formula & symmetry & case & method & remark & result \\
\hline
CaLaPt4Sn2 & P-6m2 & Cd substituting for Sn, 1 in 8 & r2SCAN & - & density of states within about 0.4 eV of the Fermi level 0.457 states/eV per atom \\
TiCo$_4$Ni$_4$ & I4/mmm, tetragonal & - & SevenNet-0 (machine-learned potential) & - & energy of formation -0.11 eV per atom \\
Fr2RbLuF6 & Fm-3m & - & PBEsol & without LO-TO splitting & top optical phonon 489 cm⁻¹ \\
(110)-oriented KSrBr$_3$ surface & Cmcm, orthorhombic & film 12.6 angstroms in thickness & vdW-DF-C09 & - & ionization potential 6.26 eV \\
Ag$_9$Cu & P4/mmm, tetragonal & - & PBEsol & - & energy of formation 0.02 eV per atom \\
HfTeHI & R3m & sheet, 1 layer & rVV10 & - & hole mass (harmonic mean over directions) 0.809 m_e \\
(001)-oriented CrNi$_2$ surface & I4/mmm, tetragonal & film 16.0 angstroms in thickness & LDA & - & work function 4.34 eV \\
Sc$_4$RuCu$_2$Ga & R-3m, rhombohedral & Ga$_{Sc}$[0] center (next to 4 Cu, 1 Ga, 3 Ru and 6 Sc), 32-site supercell, all Δμ = 0 relative to the elemental phases & r2SCAN+SOC & - & defect formation energy 0.61 eV \\
Hf$_3$InN$_2$ & P6$_3$/mmc, hexagonal & Al$_{In}$ center, sublattice concentration 1/6 & PBEsol & - & substitution energy -0.14 eV \\
(11-20)-oriented InBiTe$_2$ surface & R3m, rhombohedral & film 13.1 angstroms in thickness & r2SCAN & - & ionization potential 4.66 eV \\
TlCl$_2$Br & Cm, monoclinic & atomically thin sheet, 1L & LDA & doubtful: it includes the strain energy of another functional's geometry & energy of formation -0.82 eV per atom \\
(0001)-oriented Sc$_4$Co$_2$Au surface & R-3m, rhombohedral & film 21.3 angstroms in thickness & HSE06 & - & density of states within about 0.2 eV of the Fermi level 0.428 states/eV per atom \\
(010)-oriented Ir$_3$Zn$_7$ surface & C2/m, monoclinic & film 7.7 angstroms in thickness & HSE06 & - & calculated band gap 0.00 eV \\
Hf$_5$Ge$_3$N & P6$_3$/mcm, hexagonal & V$_{Hf}$[0] center (17-fold site), 36-site supercell, all Δμ = 0 relative to the elemental phases & r2SCAN & - & defect formation energy 3.48 eV \\
(11-20)-oriented MgCdSTe surface & R3m, rhombohedral & film 8.6 angstroms in thickness & PET-MAD-S 1.6+D3(BJ) (machine-learned potential) & - & surface energy 0.43 J/m² \\
Fe2CoNi4 & I4/mmm & (110) surface, 8.7 Å film & MACE-MPA-0 (machine-learned potential) & - & surface energy 2.74 J/m² \\